Task: estimate the rigid-ion Morse (force field) result for SnSiO4 (P63) (-2% biaxial strain in the (0001) plane).
Answer: mean in-plane stress, positive in tension -1.517 GPa

Q: What does DFT (PBEsol) give for Cd2 Mg1 S4 Zn1 (#8)?
A: The mean electron effective mass is 0.17 electron masses.

Task: estimate the LAK result for Ag1 C1 Li1 O3 (#9) (remark: doubtful).
Answer: hole mass (harmonic mean over directions) 2.078 m_e

Task: estimate the DFT (PBE) result for γ′-TiNi3.
Answer: calculated band gap 0.00 eV